First-principles data

crystal, symmetry, system, observed, functional, remark, result
Sr3Cu2Zn2As4, #164, (0001)-plane biaxial strain: +1.2%, -, DFT-r2SCAN, -, strain along the (0001) plane normal -0.701 %
CaAg2O4, #88, -, -, DFT-r2SCAN, -, ΔE_f -1.16 eV/atom
Pb2CuO2ClBr, I4mm, -, -, MACE-MPA-0 (machine-learned potential), -, ΔE_f -1.05 eV/atom
V3WC4, P4/mmm, -, -, DFT-r2SCAN, -, ΔE_f -0.40 eV/atom
cubic antiperovskite Ca3GeO, -, -, -, HSE12s, doubtful, optical transition energy (median) 2.783 eV
RhSn2, Cmce, +1% uniaxial strain along [100], unstrained RhSn2 (CoGe2 type): density 9.39 g/cm³ (low-temperature form), DFT-r2SCAN, -, cell parameter a 12.43 Å; lattice constant b 6.313 Å; lattice constant c 6.301 Å; calculated density 9.143 g/cc; mean nearest-neighbor separation 2.764 Å; shortest Rh–neighbor distance in the first coordination shell 2.759 Å
SrO2, #139, -, -, MVS, -, m_e* 0.59 m_e
MoCl6, #162, under 1 GPa pressure, -, TASK, -, m_h* (harmonic average over directions) 2.054 m_e
CePtGa2, #63, -, -, DFT-PBEsol, -, calculated electronic band gap 0.00 eV
Hf4Fe4Cu2Rh2AlIn3, #42, (001)-plane biaxial strain: -0.5%, -, PBEsol+DMFT, -, maximum long-time d-shell magnetic moment in the paramagnetic phase 0.845 Bohr magnetons; largest instantaneous d-electron local moment 1.846 Bohr magnetons; quasiparticle mass renormalization 1.903
InB3N2P2, #25, (010)-plane biaxial strain: -1.5%, -, r2SCAN+rVV10, -, cell parameter a 3.018 Å; lattice constant b 6.707 Å; lattice constant c 5.426 Å; calculated density 3.586 g/cc; mean nearest-neighbor separation 1.690 Å; shortest N–neighbor distance in the first coordination shell 1.391 Å
Sc2FeCo3, #166, -, -, SevenNet-l3i5 (machine-learned potential), -, elastic stiffness c44 25.26 GPa; Poisson's ratio (Hill) 0.359; v_L (polycrystal) 4.808 km/s; polycrystalline shear wave velocity 2.253 km/s; elastic Debye temperature θ_D 315.8 K
La2FeIr4Ge3, #115, -, -, mBEEF, not the ground state; doubtful: it includes the strain energy of another functional's geometry, ΔE_f -0.78 eV/atom
Zr2SSe3, Pmm2, -, -, rVV10, -, calculated density 4.947 g/cc; mean nearest-neighbor separation 2.698 Å; cell parameter a 3.702 Å; lattice constant b 12.77 Å; lattice constant c 6.410 Å; average distance from the Zr site to its 6 nearest neighbors 2.711 Å
MgPb3S2Se2, #166, -, -, r2SCAN+rVV10, -, m_h* (harmonic average over directions) 0.212 m_e
Cd3HgSe4, #160, lattice fixed to that of Cd3HgS4, -, DFT-HSE06, -, calculated electronic band gap 1.19 eV
Rb2Cd2PAs, P3m1, -, -, PET-MAD-S 1.6 (machine-learned potential), -, volume 33.9 Å³/atom
Mn13CoIr2, #123, -, -, vdW-DF2, doubtful: it includes the strain energy of another functional's geometry, ΔE_f 0.03 eV/atom
Pd3NiAu2, P4/mmm, spins alternating (110) planes, -, MS-PBEl, doubtful: it includes the strain energy of another functional's geometry, energy with respect to the ferromagnetically initialized state 88.01 meV per Ni atom
Zn2OCl2, Fddd, +1.5% uniaxial strain along [001], -, DFT-PBEsol, -, volume 16.6 Å³/atom
WMo5, #164, -, -, DFT-HSE06, -, calculated electronic band gap 0.00 eV
C6H8Br4Hg2N2, #2, -, -, rVV10, -, B_0 14 GPa
Ca2LaTaO6, #148, -, -, SevenNet-l3i5 (machine-learned potential), -, B_0 119 GPa
Nb2Co4AlGa, I-4m2, -, -, PET-OMat-S (machine-learned potential), -, polycrystalline shear wave velocity 2.887 km/s; elastic Debye temperature θ_D 408.7 K
Ga6As3P2Sb, #8, +1% [001] uniaxial strain, -, LC-ωPBE, -, calculated electronic band gap 5.05 eV
C30H20, #2, under 1 GPa pressure, -, HISS, -, calculated electronic band gap 2.22 eV
PdSiTe, #29, -, -, DFT-r2SCAN, -, density of states within about 0.4 eV of the Fermi energy 0.176 states/eV per atom; Voigt–Reuss–Hill shear modulus 54.10 GPa; aggregate Young's modulus Y (VRH) 138.0 GPa; Poisson's ratio (Hill) 0.275; v_L (polycrystal) 4.930 km/s; polycrystalline shear wave velocity 2.747 km/s
Cs2NaSbO4, #82, -, -, DFT-HSE06, -, "calculated direct gap E_g,dir 4.502 eV; m_h* (harmonic average over directions) 3.335 m_e"
TaV3B4, #2, -, -, SevenNet-l3i5 (machine-learned potential), -, Voigt–Reuss–Hill shear modulus 152.9 GPa; aggregate Young's modulus Y (VRH) 384.2 GPa; largest normal-mode wavenumber at the simulation cell's Brillouin-zone center 719.1 cm-1; ΔE relative to the Cm configuration -3.491 meV atom⁻¹; Poisson's ratio (Hill) 0.257; v_L (polycrystal) 7.624 km/s
TaCoP, #62, -, -, BEEF-vdW, -, density of states within about 0.4 eV of the Fermi energy 0.675 states/eV per atom
Pt2NiAl3, P-4m2, at 12 GPa, -, WC, -, volume 15.5 Å³/atom
MgCd3O4, #65, P2/m configuration, -, r2SCAN0, -, calculated electronic band gap 2.40 eV